Calculated properties

We ran r2SCAN on a Zn atom (bonded to 5 O; 3.18 Å from the defect) at an O vacancy holding one H (charge +1; as H on metal; the missing O was bonded to 2 In and 1 Ga; nearest metals In at 2.1 Å, In at 2.3 Å, Ga at 2.7 Å, Zn at 3.0 Å and Ga at 3.2 Å) in a-InGaZnO (In:Ga:Zn = 2:1:3) (remark: such values missed their lab check; a learned potential made the glass; includes a lasting rearrangement of the glass) and found that its ⁶⁷Zn C_Q is 25.0 MHz and its asymmetry parameter η of the electric field gradient tensor is 0.82.

When a Zn atom (bonded to 4 O; 3.03 Å from the defect) at an O vacancy holding one H (charge +1; as H on metal; the missing O was bonded to 4 Zn; nearest metals Zn at 1.8 Å, Zn at 1.9 Å, Zn at 2.6 Å, Zn at 2.7 Å and Zn at 3.1 Å) in amorphous ternary oxide containing gallium and zinc in a mole ratio of 1 to 5 is calculated with r2SCAN (remark: such values missed their lab check; a learned potential made the glass), the ⁶⁷Zn C_Q is 22.4 MHz and the asymmetry parameter η of the electric field gradient tensor is 0.73.

When a Zn atom (bonded to 4 O; 3.89 Å from the defect) at an O vacancy holding one H (charge -1; as H on metal; the missing O was bonded to 2 Ga and 1 Zn; nearest metals Ga at 1.2 Å, Ga at 1.8 Å, Zn at 2.1 Å, Ga at 3.4 Å and Ga at 3.7 Å) in amorphous ternary oxide containing gallium and zinc in a mole ratio of 1 to 1 is calculated with LAK on r2SCAN geometries (remark: such values missed their lab check; a learned potential made the glass; metals trap two of the electrons), the ⁶⁷Zn C_Q is 26.0 MHz.

We ran r2SCAN on a Zn atom (with a share of the trapped electrons; neighbours O at 1.99, 2.00 and 2.11 Å; nearest metal Ga at 2.37 Å; 1.74 Å from the defect) at an O vacancy holding one H (charge -1; as H on metal; the missing O was bonded to 2 Ga and 1 Zn; nearest metals Ga at 1.6 Å, Zn at 1.7 Å, Ga at 1.9 Å, Ga at 2.9 Å and Zn at 3.4 Å) in a-InGaZnO (In:Ga:Zn = 1:3:2) (remark: such values missed their lab check; a learned potential made the glass; it may ionize in a larger cell; metals trap two of the electrons, and in HSE06 such forms are almost never as stable as charge +1) and found that its ⁶⁷Zn C_Q is 13.1 MHz and its asymmetry parameter η of the electric field gradient tensor is 0.61.

We ran r2SCAN on a Zn atom (bonded to 5 O at 2.00 to 2.10 Å) in amorphous ternary oxide containing indium and zinc in a mole ratio of 1 to 5 (pristine structure from quench run 5) (remark: such values missed their lab check; a learned potential made the glass) and found that its ⁶⁷Zn C_Q is 7.0 MHz and its asymmetry parameter η of the electric field gradient tensor is 0.20.

When a Zn atom (bonded to 4 O; 3.81 Å from the defect) at interstitial H (charge -1; as H on metal; nearest metals In at 1.9 Å, In at 1.9 Å, Ga at 3.2 Å, Ga at 3.3 Å and Ga at 3.3 Å) in amorphous In-Ga-Zn oxide (In:Ga:Zn = 3:1:1) is calculated with HSE06 on r2SCAN geometries (remark: such values missed their lab check; a learned potential made the glass; usually not the lowest form at this charge), the ⁶⁷Zn C_Q is 34.1 MHz.

When a Zn atom (bonded to 4 O; 3.49 Å from the defect) at an O vacancy holding one H (charge -1; as H on metal; the missing O was bonded to 3 In; nearest metals In at 1.7 Å, In at 1.7 Å, In at 2.2 Å, Zn at 3.1 Å and Zn at 3.3 Å) in low-density amorphous structure of InGaZnO$_{4}$ at 4.75 grams per cubic centimetre is calculated with r2SCAN (remark: such values missed their lab check; a learned potential made the glass; it may ionize in a larger cell; metals trap two of the electrons, and in HSE06 such forms are almost never as stable as charge +1), the ⁶⁷Zn C_Q is -41.0 MHz and the asymmetry parameter η of the electric field gradient tensor is 0.56.

We ran HSE06 on r2SCAN geometries on a Zn atom (bonded to 4 O at 1.94 to 2.12 Å) in a-InGaZnO (In:Ga:Zn = 1:1:4) (pristine structure from quench run 5) (remark: such values missed their lab check; a learned potential made the glass; the sign means little, as η is near 1) and found that its ⁶⁷Zn C_Q is -12.5 MHz.

We ran r2SCAN on a Zn atom (bonded to 4 O; 3.87 Å from the defect) at an O vacancy holding one H (charge -1; as H on metal; the missing O was bonded to 3 Ga; nearest metals Ga at 1.2 Å, Ga at 1.8 Å, Ga at 2.8 Å, Ga at 2.9 Å and Zn at 3.5 Å) in amorphous Ga-Zn oxide (Ga:Zn = 2:1) (remark: such values missed their lab check; a learned potential made the glass; metals trap two of the electrons) and found that its ⁶⁷Zn C_Q is -22.8 MHz and its asymmetry parameter η of the electric field gradient tensor is 0.45.

When a Zn atom (bonded to 5 O; 3.99 Å from the defect) at interstitial H (charge +1; as a hydroxyl; nearest metals Ga at 2.5 Å, Ga at 2.5 Å, Zn at 2.9 Å, In at 3.0 Å and In at 4.0 Å) in a-InGaZnO (In:Ga:Zn = 1:2:1) is calculated with HSE06 on r2SCAN geometries (remark: such values missed their lab check; a learned potential made the glass; includes a lasting rearrangement of the glass), the ⁶⁷Zn C_Q is 15.2 MHz.

When a Zn atom (bonded to 4 O; 2.35 Å from the defect) at interstitial H (charge +1; as a hydroxyl; nearest metals Zn at 2.3 Å, Zn at 2.3 Å, Zn at 2.6 Å, Zn at 2.9 Å and In at 3.0 Å) in amorphous ternary oxide containing indium and zinc in a mole ratio of 1 to 1 is calculated with LAK on r2SCAN geometries (remark: such values missed their lab check; a learned potential made the glass), the ⁶⁷Zn C_Q is 19.0 MHz.

When a Zn atom (with a share of the trapped electrons; neighbours O at 1.89, 1.89 and 1.93 Å; nearest metal Zn at 2.85 Å; 2.54 Å from the defect) at an O vacancy (charge 0; the missing O was bonded to 1 In and 3 Zn; nearest metals Zn at 1.5 Å, In at 1.9 Å, Zn at 2.3 Å, Zn at 2.5 Å and Zn at 3.7 Å) in amorphous In-Ga-Zn oxide (In:Ga:Zn = 2:1:2) is calculated with LAK on r2SCAN geometries (remark: such values missed their lab check; a learned potential made the glass), the ⁶⁷Zn C_Q is 49.5 MHz and the asymmetry parameter η of the electric field gradient tensor is 0.34.

We ran HSE06 on r2SCAN geometries on a Zn atom (bonded to 5 O; to 4 O without the defect; 2.60 Å from the defect) at an O vacancy (charge +2; the missing O was bonded to 2 In and 1 Zn; nearest metals Zn at 2.1 Å, In at 2.5 Å, In at 2.5 Å, Zn at 2.6 Å and In at 3.4 Å) in amorphous ternary oxide containing indium and zinc in a mole ratio of 5 to 1 (remark: such values missed their lab check; a learned potential made the glass) and found that its ⁶⁷Zn C_Q is -16.7 MHz.

When a Zn atom (bonded to 4 O at 1.99 to 2.04 Å) (the lower in coupling of 2 such) in amorphous In-Zn oxide (In:Zn = 1:2) (defect-free, quenched sample 5) is calculated with HSE06 on r2SCAN geometries (remark: such values missed their lab check; a learned potential made the glass; the sign means little, as η is near 1), the ⁶⁷Zn C_Q is -17.1 MHz.

We ran LAK on r2SCAN geometries on a Zn atom (bonded to 5 O; 3.45 Å from the defect) at an O vacancy (charge 0; the missing O was bonded to 2 In and 2 Zn; nearest metals Zn at 1.5 Å, In at 1.9 Å, In at 2.0 Å, Zn at 2.9 Å and Zn at 3.5 Å) in amorphous In-Ga-Zn oxide (In:Ga:Zn = 5:1:3) (remark: such values missed their lab check; a learned potential made the glass; the structure isn't a minimum in HSE06) and found that its ⁶⁷Zn C_Q is -12.0 MHz.

When a Zn atom (bonded to 5 O; to 4 O without the defect; 2.94 Å from the defect) at interstitial H (charge +1; as a hydroxyl; nearest metals Zn at 2.4 Å, In at 2.7 Å, In at 2.8 Å, Zn at 2.9 Å and Ga at 3.2 Å) in a-InGaZnO (In:Ga:Zn = 1:4:1) is calculated with LAK on r2SCAN geometries (remark: such values missed their lab check; a learned potential made the glass), the ⁶⁷Zn C_Q is 34.0 MHz.

When a Zn atom (bonded to 4 O at 1.97 to 2.06 Å) in amorphous ternary oxide containing gallium and zinc in a mole ratio of 1 to 2 (pristine structure from quench run 3) is calculated with HSE06 on r2SCAN geometries (remark: such values missed their lab check; a learned potential made the glass), the ⁶⁷Zn C_Q is 17.3 MHz.

We ran LAK on r2SCAN geometries on a Zn atom (neighbours O at 1.93, 1.99 and 2.00 Å; H at 1.65 Å; nearest metal Zn at 2.84 Å; 1.65 Å from the defect) at an O vacancy holding one H (charge -1; as H on metal; the missing O was bonded to 1 In, 1 Ga and 2 Zn; nearest metals Zn at 1.9 Å, Zn at 2.0 Å, Ga at 2.0 Å, In at 2.2 Å and Zn at 2.8 Å) in a-InGaZnO (In:Ga:Zn = 1:3:6) (remark: such values missed their lab check; a learned potential made the glass; it may ionize in a larger cell; metals trap two of the electrons, and in HSE06 such forms are almost never as stable as charge +1) and found that its ⁶⁷Zn C_Q is 17.8 MHz and its asymmetry parameter η of the electric field gradient tensor is 0.37.

When a Zn atom (neighbours O at 1.97, 2.00 and 2.03 Å; H at 1.64 Å; nearest metal Zn at 2.97 Å; 1.64 Å from the defect) at interstitial H (charge -1; as H on metal; nearest metals Zn at 1.6 Å, Zn at 1.8 Å, Zn at 2.9 Å, In at 2.9 Å and In at 3.1 Å) in amorphous ternary oxide containing indium and zinc in a mole ratio of 2 to 1 is calculated with HSE06 on r2SCAN geometries (remark: such values missed their lab check; a learned potential made the glass; usually not the lowest form at this charge), the ⁶⁷Zn C_Q is -15.5 MHz and the asymmetry parameter η of the electric field gradient tensor is 0.33.

We ran r2SCAN on a Zn atom (bonded to 4 O; 3.23 Å from the defect) at interstitial H (charge +1; as a hydroxyl; nearest metals Zn at 2.3 Å, Zn at 2.4 Å, In at 2.7 Å, Zn at 2.9 Å and Zn at 3.2 Å) in amorphous ternary oxide containing indium and zinc in a mole ratio of 1 to 3 (remark: such values missed their lab check; a learned potential made the glass; includes a lasting rearrangement of the glass) and found that its ⁶⁷Zn C_Q is -15.1 MHz and its asymmetry parameter η of the electric field gradient tensor is 0.69.

When a Zn atom (bonded to 4 O; 3.80 Å from the defect) at an O vacancy holding two H (charge +2; as one H on metal and a hydroxyl; the missing O was bonded to 1 In, 1 Ga and 1 Zn; nearest metals Zn at 1.9 Å, Ga at 1.9 Å, In at 2.3 Å, Ga at 3.3 Å and In at 3.7 Å) in a-InGaZnO (In:Ga:Zn = 3:2:1) is calculated with HSE06 on r2SCAN geometries (remark: such values missed their lab check; a learned potential made the glass), the ⁶⁷Zn C_Q is -19.2 MHz.

We ran r2SCAN on a Zn atom (bonded to 4 O; 4.00 Å from the defect) at an O vacancy (charge 0; the missing O was bonded to 4 Zn; nearest metals Zn at 1.5 Å, Zn at 1.6 Å, Zn at 1.7 Å, Zn at 2.9 Å and Zn at 3.2 Å) in a-InGaZnO (In:Ga:Zn = 5:1:6) (remark: such values missed their lab check; a learned potential made the glass; the sign means little, as η is near 1) and found that its ⁶⁷Zn C_Q is 21.7 MHz and its asymmetry parameter η of the electric field gradient tensor is 0.97.